Calculated properties

Crystal & Space group & Theory & Result \\
\hline
CuScSnTeSe2 & Cmcm, no. 63 & r²SCAN & electrons per atom (filled shells, Sn 5p) 1.7; electrons per atom (filled shells, Te 5s) 1.8; band centre from the valence band top (filled shells, Te 5s) -11.63 eV; electrons per atom (filled shells, Te 5p) 4.6; band centre from the valence band top (filled shells, Te 5p) -3.04 eV; electrons per atom (filled shells, Se 4p) 4.7 \\
C6H7AuN4 & P-1, no. 2 & r²SCAN+rVV10 & electrons per atom (filled shells, Au 5d) 9.5; band centre from the valence band top (filled shells, Au 5d) -2.09 eV; electrons per atom (filled shells, C 2p) 2.7; band centre from the valence band top (filled shells, C 2p) -4.43 eV; electrons per atom (filled shells, N 2p) 3.4; band centre from the valence band top (filled shells, N 2p) -3.85 eV \\
Rb2Ca2USe6 & C2/m, no. 12 & r²SCAN+rVV10 & electrons per atom (filled shells, Rb 4p) 6.0; band centre from the valence band top (filled shells, Rb 4p) -10.27 eV; electrons per atom (filled shells, U 6d) 2.9; electrons per atom (filled shells, U 5f) 2.8; band centre from the valence band top (filled shells, U 5f) -0.83 eV; electrons per atom (filled shells, Se 4p) 4.8 \\
Rb3CeAc2Se6 & C2/m & r²SCAN+rVV10 & electrons per atom (filled shells, Rb 4p) 6.0; band centre from the valence band top (filled shells, Rb 4p) -11.49 eV; electrons per atom (filled shells, Ce 5d) 1.7; electrons per atom (filled shells, Ce 4f) 1.2; band centre from the valence band top (filled shells, Ce 4f) -0.20 eV; electrons per atom (filled shells, Ac 6d) 1.8 \\
YCrSnO6 & Cc, no. 9 & r²SCAN+U & electrons per atom (filled shells, Sn 5p) 0.8; band centre from the valence band top (filled shells, Sn 5p) -4.06 eV; electrons per atom (filled shells, O 2p) 4.9; band centre from the valence band top (filled shells, O 2p) -2.54 eV \\
Co2RhIr2 & P-3m1 & r²SCAN & electrons per atom (filled shells, Co 3d) 7.7; band centre from the Fermi level (filled shells, Co 3d) -2.73 eV; electrons per atom (filled shells, Rh 4d) 8.1; band centre from the Fermi level (filled shells, Rh 4d) -3.26 eV; electrons per atom (filled shells, Ir 5d) 7.9; band centre from the Fermi level (filled shells, Ir 5d) -3.75 eV \\
Sc2P3N7 & P-421m & r²SCAN & electrons per atom (filled shells, Sc 3d) 1.3; band centre from the valence band top (filled shells, Sc 3d) -2.59 eV; electrons per atom (filled shells, P 3p) 1.4; band centre from the valence band top (filled shells, P 3p) -6.43 eV; electrons per atom (filled shells, N 2p) 4.3; band centre from the valence band top (filled shells, N 2p) -3.33 eV \\
Zr4Fe2In5 & P2/m, no. 10 & r²SCAN & electrons per atom (filled shells, In 5p) 2.2; band centre from the Fermi level (filled shells, In 5p) -2.78 eV \\
Nb2Co2AlBi & I-42d & r²SCAN & electrons per atom (filled shells, Bi 6s) 1.5; band centre from the valence band top (filled shells, Bi 6s) -11.74 eV; electrons per atom (filled shells, Bi 6p) 3.5; band centre from the valence band top (filled shells, Bi 6p) -3.49 eV \\
Hf3Pd2CuAl3 & P-62m, no. 189 & r²SCAN & electrons per atom (filled shells, Al 3p) 2.5; band centre from the Fermi level (filled shells, Al 3p) -3.33 eV \\
La3Mg3Pd2Pt & P-62m, no. 189 & r²SCAN & electrons per atom (filled shells, Pt 5d) 9.3; band centre from the Fermi level (filled shells, Pt 5d) -3.39 eV \\
Nb2CoRu5B2 & P4/mbm, no. 127 & r²SCAN & electrons per atom (filled shells, Nb 4d) 4.0; band centre from the Fermi level (filled shells, Nb 4d) -2.98 eV; electrons per atom (filled shells, Co 3d) 7.4; band centre from the Fermi level (filled shells, Co 3d) -3.63 eV; electrons per atom (filled shells, Ru 4d) 7.2; band centre from the Fermi level (filled shells, Ru 4d) -3.12 eV \\